{"compound": "hexagonal VSi2", "space_group": "P6222, hexagonal", "system": "S bound to the Si vacancy, S next to 5 V and 7 Si", "method": "r²SCAN", "minimum S-V distance [angstrom]": 2.42, "minimum S-Si distance [angstrom]": 2.53, "distance from S to the nearest ideal Si lattice site (vacant) [angstrom]": 0.06}